Calculations on Fe2Ni (Cmcm) with LDA yield an atomic volume of 10.3 Å³ per atom.
Calculations on orthorhombic ordered Cd<sub>0.4</sub>Mg<sub>0.6</sub>S<sub>0.6</sub>Se<sub>0.4</sub> (Imm2, #44) (ε<sub>biax</sub> = +0.8% in the (010) plane) with r²SCAN yield a calculated electronic band gap of 2.38 eV.